Computed values

[a mean-field microkinetic model on r²SCAN+rVV10//rev-vdW-DF2 (worse than guessing on published processes)] thermal ALD of Co on Co(0001) from Co(tmeda)Cl2, then O2, then NH3, doses: 10 Pa for 2 s then 100 Pa for 10 s then 100 Pa for 10 s, with 5 s purges, tmeda: tetramethylethylenediamine (remark: this model missed its lab check; depends on steps whose barriers are unknown; the model has no sink for the precursor's carbon, so any that stays limits growth; no growth of Co, with solid C favoured; that may be false, as this functional puts deposition too far uphill): net Co growth per cycle (300 °C) = 0.033 atoms/nm²
[r²SCAN+rVV10] bare Ir(111), C atom (bonded to 3 H and C; one of 2 alike) of intact adsorbed HNEt2, coverage 0.98 per nm²: shortest bond length C-H = 1.09 Å, longest bond length C-H = 1.10 Å, bond length C-C = 1.51 Å, height above the adsorbate-free surface's top heavy atom = 3.3 Å
[BEEF-vdW on rev-vdW-DF2 geometries] unmodified RuO2 (110) surface, ordered monolayer of the thiol C12H26S (R-SH → RS* + H*, R = dodecyl, H* on a surface anion), packing density 5.1 molecules/nm², 2 per supercell (remark: not checked against measurements; r2SCAN+rVV10's magnetism here may be an artefact): work function of the uncoated surface = 5.78 eV
[rev-vdW-DF2] Si(100)-(2×1):H with one H bonded to each Si of every dimer, band of the rock of CH3 bonded to C (mixed with the motion of the slab's own bonds; skeletal bend at Mo bonded to three N and Si; the 5th highest in wavenumber of 5 such; one mode per cell) at the reacting site after the step Si-H* + Mo(NtBu)2(NMe2)2 → Si-Mo(NtBu)2(NMe2)* + HNMe2, 1.2 nm² per periodic cell (remark: not checked against measurements; the product may have lower forms; less sure, as it couples to atoms that were held): infrared intensity (per cell, field normal to the surface) = 0.2 km/mol
[r²SCAN+rVV10] α-cristobalite SiO2(101) with OSi(CH3)3 and OH surface densities of 2.4 and 2.4 nm⁻², respectively, band of the Si-O stretch of OH bonded to Si (one mode per cell) at the reacting site after the step O-H* + HfCl4 → O-HfCl3* + HCl, 1.6 nm² per periodic cell (remark: not checked against measurements; one of several forms of this termination; the product may have lower forms): infrared intensity (per cell, field normal to the surface) = 10 km/mol
[RPBE//r²SCAN+rVV10] otherwise bare GaN(10-10), reaction H2(g) + Cl* → H* + HCl(g) (exchange with a surface group; the molecule's H atom bonds to the surface group's Cl atom, and the rest of the molecule stays on the surface) at a surface Ga atom, with an H-terminated N neighbour, 1.32 nm² supercell (remark: not checked against measurements): adsorption energy before reaction (negative if bound) = 0.06 eV, reaction energy (from the separated reactants to the separated products) = 0.94 eV
[harmonic transition-state theory on optB88-vdW//rev-vdW-DF2] the reaction CH4* → CH3* + H* on Si-terminated CoSi2(111) precovered with 5.4 CH3 per nm², 1.12 nm² cell (remark: the same calculation in rev-vdW-DF2 missed its lab check on clean surfaces' barriers; the surface itself rearranges): log10 of the forward rate constant in s⁻¹ (200 °C) = -4.3, log10 of the forward rate constant in s⁻¹ (300 °C) = -1.8, log10 of the forward rate constant in s⁻¹ (400 °C) = 0.0, log10 of the reaction probability per collision from the gas (300 °C, if the layer doesn't block it) = -12.8
[RPBE//rev-vdW-DF2] the reaction SiH(CH3)3* → Si(CH3)3* + H* on Ru(0001) precovered with 5.9 Cl per nm², 1.02 nm² cell (remark: the clean surface's value is doubtful; it binds differently on the clean surface): energy of the transition state less that on the clean surface, both relative to the gas = 0.74 eV